Calculated properties

When MoSeTe in P63mc is calculated with DFT (r2SCAN) (remark: doubtful: it includes the strain energy of another functional's geometry), the relative energy vs. P-6m2 ordering is -6.929 meV per atom.
When ordered GaSe0.5S0.5 in #164 (ordered P-3m1 structure with 17% unlike-atom pairs) is calculated with PBE+D3(BJ), the relative energy vs. P-6m2 ordering is -0.166 meV per atom.
We ran PW91 on AgRu in Pmma (remark: doubtful: it includes the strain energy of another functional's geometry) and found that its relative energy vs. P-6m2 ordering is -36.97 meV per atom.
When WSSe in P-3m1 (P-3m1 order with 0% unlike pairs) is calculated with PBE0 (remark: doubtful: it includes the strain energy of another functional's geometry), the relative energy vs. P-6m2 ordering is -0.199 meV per atom.
We ran DFT (PBEsol) on ordered W0.25Mo0.75N in #156 (ordered P3m1 structure with 12% unlike-atom pairs) (remark: doubtful: it includes the strain energy of another functional's geometry) and found that its relative energy vs. P-6m2 ordering is -18.49 meV per atom.
When LaIBr in #164 (ordered P-3m1 structure with 25% unlike-atom pairs) is calculated with PBE+D3(BJ), the relative energy vs. P-6m2 ordering is -1.690 meV per atom.
We ran DFT (r2SCAN) on HfMo2N3 in P63/mmc (remark: doubtful: it includes the strain energy of another functional's geometry) and found that its relative energy vs. P-6m2 ordering is -15.99 meV per atom.
When MoSSe in #156 is calculated with DFT (PBE) (remark: doubtful: it includes the strain energy of another functional's geometry), the relative energy vs. P-6m2 ordering is -1.898 meV per atom.
We ran MACE-MPA-0 (machine-learned potential) on VMnAlC in #164 (ordered P3m1 structure with 0% unlike-atom pairs) and found that its relative energy vs. P-6m2 ordering is -51.06 meV per atom.
We ran GFN1-xTB (tight binding) on ordered MoS0.5Se1.5 in #156 (remark: doubtful: it relaxed to a cell whose proportions differ from the given one's by over 8%) and found that its relative energy vs. P-6m2 ordering is 7.654 meV per atom.
When ZrWAlC in #164 (ordered P3m1 structure with 17% unlike-atom pairs) is calculated with rSCAN (remark: doubtful: it includes the strain energy of another functional's geometry), the relative energy vs. P-6m2 ordering is -1.887 meV per atom.
When Y2CdSe4 in #156 (ordered P3m1 structure with 50% unlike-atom pairs) is calculated with MACE-MPA-0+D3(BJ) (machine-learned potential), the relative energy vs. P-6m2 ordering is 56.77 meV per atom.
When Mg3ZnO4 in P-3m1 (P-3m1 order with 25% unlike pairs) is calculated with DFT (PBE), the relative energy vs. P-6m2 ordering is 1.781 meV per atom.
We ran PW91 on HfNbN2 in #59 (remark: doubtful: it includes the strain energy of another functional's geometry) and found that its relative energy vs. P-6m2 ordering is -26.29 meV per atom.
When NbVN2 in Ama2 is calculated with vdW-DF-cx (remark: doubtful: it includes the strain energy of another functional's geometry), the relative energy vs. P-6m2 ordering is -19.92 meV per atom.
When ordered NiSe0.25Te0.75 in #164 (ordered P-3m1 structure with 50% unlike-atom pairs) is calculated with DFT (PBE), the relative energy vs. P-6m2 ordering is -0.621 meV per atom.